Computed values

Formula, Symmetry, System, Method, Result
SiGe, "Pmma, #51", -, GGA-PBEsol, energy relative to zinc blende -3.75 meV atom⁻¹
CrCoCu2O4, "C2/m, #12", -2.4% (001) biaxial strain, HSE06 hybrid DFT, calculated bandgap energy 2.72 eV